- orthorhombic SrCaGeO4 [Cmcm, No. 63]: HSE06 average distance from Sr to its 9 nearest neighbors 2.610 Å
- orthorhombic Ba3SrNi2O8 [Amm2, No. 38]: GGA-PBEsol average distance from Sr to its 9 nearest neighbors 2.660 Å